First-principles data

Compound, Space group, Functional, Result
Co2Sr2O5, Pmc21, r²SCAN+U, theoretical direct gap E_g^dir 1.43 eV
PO2Cl3, P21, r²SCAN+D4, ρ 2.08 g/cm^3; energy above the lowest-energy combination of other phases 183 meV/atom